Computed values

strontium magnesium zinc fluoride (Sr2MgZnF8) (space group P4/mmm, no. 123), (1,1) superlattice / DFT-LDA / mh* (harmonic average over directions) 1.986 m_0